Simulation summary

compound; case; theory; remark; closest F-Si separation at the solute atom [Å]; closest F-Ti separation at the solute atom [Å]; closest F-Co separation at the solute atom [Å]; Bader charge of the F solute [e]; magnetic moment of the F solute (Hirshfeld) [μB]; volume of the Voronoi polyhedron around the F solute [Å3]
interstitial F at the coincidence interface of B20 CoSi(001) with TiN(001); preferred site, area per solute 0.77 nm², surface cell ratio 4:9, relative rotation 0°, residual TiN strain -2.4% / -2.4%; r2SCAN; "an idealized interface, with no sites tried inside the TiN; r2SCAN probably overstates its magnetism; may not be fully relaxed; the host has moments that may be an artifact; the interface was relaxed in a higher electronic state"; 1.75; 1.93; 2.03; -0.90; 0.02; 10.9